Ga2PdPt3Y2 (space group P3m1, #156), Y(Pt)⁰ center (next to 3 Ga, 1 Pd, 3 Pt and 4 Y), supercell size: 32 atoms, reference: pure elements
functional: PBEsol
formation energy: 2.26 eV

(010)-oriented Ga2In3P3Sb2 surface (space group Cm, #8), slab thickness = 6.3 Å
functional: HSE06
ionisation energy: 5.37 eV

AlIn3P4 (space group I-42m, #121), V(In)⁰ center (site 2 of 2), supercell size: 32 atoms
functional: DD-r2SCANH
remark: doubtful
net magnetic moment of the simulation cell (spin only): 0.500 μ_B
largest local magnetic moment (spin contribution): 0.066 μ_B

InSbSe3 (space group P3m1, #156), 2D sheet, thickness of 2 layers
functional: HSE06+D3
remark: doubtful
conduction band minimum below the vacuum level: 4.32 eV

SnSi5C6 (space group R3, #146), P(C) center (site 2 of 4), 1 out of 24
functional: PET-MAD-S 1.6 (machine-learned potential)
substitution energy E_sub: 0.60 eV

Zr2S3 (space group R-3, #148), Sc(Zr) center (site 2 of 3), 1 out of 16
functional: HSE06
remark: doubtful: it includes the strain energy of another functional's geometry
substitution energy E_sub: -0.91 eV

Ti3Al7 (space group C2/m), (110) surface, 3.7 Å film
functional: r2SCAN
work function Φ: 4.23 eV

AuCo2Si4 (space group R-3m, #166), As(Si) center (10-fold site), 1 out of 16
functional: HSE06
substitution energy E_sub: 0.50 eV

HMnNiO3 (space group Cmc2_1, #36), Au(Mn) center, 1 out of 4
functional: r2SCAN+rVV10
net magnetic moment of the simulation cell (spin only): 4 μ_B
largest local magnetic moment (spin contribution): 3.370 μ_B

(110)-oriented Zr8N3O2 surface (space group C2/m, #12), slab thickness = 16.5 Å
functional: vdW-DF3-opt2
work function Φ: 3.38 eV

Sr2CaO3 (space group P-3m1)
functional: PBEsol
remark: without LO-TO splitting
ω_max(Γ): 466 cm^-1

Ti4RuNi3 (space group P4/mmm), Mo substituting for Ru, 1 in 4
functional: HISS
average DOS within approximately ±0.4 eV of the Fermi level: 0.722 states/eV per atom

Co4Fe3Ni (space group P-6m2)
functional: PBEsol
formation energy from the elements: 0.06 eV atom⁻¹

In8P3As5 (space group Cm), Pb substituting for In (site 6 of 6), 1 in 16
functional: r2SCAN
substitution energy E_sub: 1.43 eV

(101)-oriented Cu3Ag2 surface (space group P4/mmm, #123), slab thickness = 8.3 Å
functional: MS1
remark: doubtful: it includes the strain energy of another functional's geometry
surface energy σ: 1.36 J m⁻²

VTiO4 (space group Imm2, #44)
functional: PBEsol
net spin moment: 0.16 μB per atom

SrCo2Ga2 (space group P4/nmm), (100) surface, 10.4 Å film
functional: optB88-vdW
remark: doubtful: it includes the strain energy of another functional's geometry
surface energy σ: 1.32 J m⁻²

(11-20)-oriented InNbTaC surface (space group P-6m2, #187), slab thickness = 7.9 Å
functional: r2SCAN+SOC
work function Φ: 3.79 eV

(110)-oriented ZnPd2V surface (space group P4/mmm, #123), slab thickness = 3.9 Å
functional: PBEsol
surface energy σ: 2.03 J m⁻²

(001)-oriented ZrKF5 surface (space group Immm, #71), slab thickness = 9.1 Å
functional: r2SCAN-L
remark: doubtful: it includes the strain energy of another functional's geometry
surface energy σ: 0.17 J m⁻²

Sn3ZrS7Te (space group P3m1, #156), Te(Sn)⁰ center (site 3 of 3), supercell size: 36 atoms
functional: HSE06+D3(BJ)
average DOS within approximately ±0.4 eV of the Fermi level: 0.142 states/eV per atom

InScS3, 2D sheet
functional: r2SCAN
conduction band minimum below the vacuum level: 4.50 eV

(010)-oriented BiCaO3 surface (space group P2_1/c, #14), slab thickness = 6.0 Å
functional: r2SCAN+D3(BJ)
surface energy σ: 1.03 J m⁻²

PdMn2N (space group C2/m, #12), P(N) center, 1 out of 8
functional: r2SCAN
average DOS within approximately ±0.4 eV of the Fermi level: 0.410 states/eV per atom
spin polarization ratio near the Fermi energy: 6.85 %
net magnetic moment of the simulation cell (spin only): 0.705 μ_B
largest local magnetic moment (spin contribution): 3.684 μ_B

Sn4AgSb5 (space group I4/mmm, #139), Ag(Sn)⁰ center (site 1 of 2), supercell size: 50 atoms, reference: pure elements
functional: vdW-DF
remark: doubtful: it includes the strain energy of another functional's geometry
formation energy: 0.28 eV

calcium metatantalate (space group C2/m, #12)
functional: PBEsol
m_e*: 1.18 m0

KNbO3 (space group P4mm), Ca substituting for K, 1 in 8
functional: PBEsol
calculated largest energy gap near the Fermi level: 1.693 eV
calculated energy gap between occupied and unoccupied states: 0.000 eV

TiNbWO8 (space group Amm2), Zr substituting for Nb, 1 in 4
functional: PBEsol
remark: doubtful: two programs disagree under PBEsol
substitution energy E_sub: 0.36 eV

tetragonal AlPt3 (space group P4/mbm, #127), vanadium on the aluminum site, 1 out of 8
functional: PBEsol
average DOS within approximately ±0.4 eV of the Fermi level: 0.548 states/eV per atom

NiAu2In (space group P4/mmm), Pt substituting for Au, 1 in 16
functional: LDA
remark: doubtful: it includes the strain energy of another functional's geometry
substitution energy E_sub: -0.52 eV

Sc3As2Te (space group C2/m, #12)
functional: PBEsol
bulk elastic modulus: 84 GPa

Hf3ZrNi4Ga2Sb2 (space group C2)
functional: SevenNet-l3i5 (machine-learned potential)
speed of sound (shear waves, polycrystal): 2.015 km s⁻¹
Debye characteristic temperature from elastic data: 256.2 K